formula; symmetry; case; method; remark; result; experiment
monoclinic Ga2La4N5; C2/m; -; PBE; -; computed band gap 0.00 eV; -
orthorhombic ordered Ge0.375Si0.625; Cmm2; -; CHGNet 0.3.0 (machine-learned potential); without LO-TO splitting; highest zone-center phonon frequency 377 cm-1; -
monoclinic Co4B3; C2/c; -; PBEsol; -; formation energy -0.37 eV/atom; -
HfSiO4; I41/amd; -; HSE06@PBE; -; computed smallest direct gap 7.659 eV; -
LiFeSnO4; I-4m2; -; PBE; -; "density 5.012 g/cm³; mean distance to the nearest neighbour 2.046 Å; lattice constant a 4.011 Å; lattice constant c 10.11 Å; mean distance from the Sn site to its 6 nearest neighbours 2.087 Å"; LiFeSnO4 (ramsdellite, Pnma): density 5.32 g/cm³ (powder, high-temperature form)
TiRu2NbO8; Cmmm; -; r2SCAN; -; "density of states within about 0.4 eV of the Fermi level 0.356 states/eV per atom; spin polarisation near the Fermi level -68.85 %"; -
hexagonal Mo3TiN4; P-6m2; (0001) in-plane biaxial strain of +1.5%, no out-of-plane cell relaxation; PBE; -; "mean distance to the nearest neighbour 2.168 Å; shortest distance from Ti to its first shell of neighbours 2.183 Å; longest distance from Ti to its first shell of neighbours 2.183 Å"; -
monoclinic ordered Ge0.25Sn0.75O2; P2/m; -; r2SCAN; -; mean electron effective mass 0.22 m_e; -
trigonal Mo3ZrN4; P-3m1; at 12 GPa; LDA; -; density of states within about 0.2 eV of the Fermi level 0.367 states/eV per atom; -
orthorhombic SiC; Amm2; +3% (001) biaxial strain; PBEsol; -; "longest distance from C to its first shell of neighbours 1.914 Å; strain normal to the (001) plane -1.924 %"; -
rhombohedral BiSbSe3; R3m; -1.5% [11-20] uniaxial strain; PBE+D3(BJ); -; mean transverse strain 0.490 %; -
cubic ZrS2; Fm-3m; -; rSCAN; -; computed smallest direct gap 0.215 eV; -